According to HSE06@PBE, Sn$_{2}$GeSiO$_{8}$ in C2 has a calculated band gap of 4.41 eV.